First-principles data

| formula | system | functional | remark | transition level above valence band of In0.5Ga0.5As (+1/0) [eV] |
|---|---|---|---|---|
| As vacancy with added O near the Al₂O₃/As-terminated In₀.₅Ga₀.₅As(001) interface | in the In₀.₅Ga₀.₅As, 1.1 Å away from interface 1 with Al₂O₃, top (001) face, arsenic termination | r2SCAN meta-GGA | one site in one model; one charge is only metastable; the same calculation in HSE06 missed its lab check | 0.74 |